We ran DFT-LDA on TiPdIrAu in I-4m2 (on the lattice of TiPdNiAu) and found that its density of states N(E) averaged over approximately E_F ± 0.2 eV is 0.503 states/eV per atom and its average Fermi velocity is 4.245 10⁵ m/s.
We ran BEEF-vdW on LaYSeS in Cm, #8 and found that its density of states N(E) averaged over approximately E_F ± 0.4 eV is 0.536 states/eV per atom.
We ran revTPSS on HfMgAl2 in P4/mmm and found that its formation enthalpy is -0.26 eV per atom.
When Hf3SnO8 in P-43m, #215 is calculated with r2SCAN meta-GGA, the V/N is 11.1 Å³ per atom.
We ran MS-PBEl on SrBi2O4 in C2/m, #12 (+2% uniaxial deformation along [001]) and found that its theoretical direct gap E_g,dir is 2.924 eV.
We ran DFT (PBEsol) on Ti2GaAl3 in R-3m, #166 and found that its elastic stiffness constant C44 is 96.04 GPa, its ν_VRH is 0.180, its longitudinal wave velocity of the polycrystalline aggregate is 7.488 km/s, its transverse wave speed c_T in a polycrystalline solid is 4.676 km/s and its Debye temperature (elastic) is 615.6 K.
When Mg4GeSe3S2 in Cm, #8 is calculated with r2SCAN meta-GGA, the formation enthalpy is -1.24 eV per atom.
We ran r2SCAN meta-GGA on Cd2SnSiP4 in I-4, #82 (-1.2% (110) biaxial strain) and found that its theoretical E_g is 1.65 eV.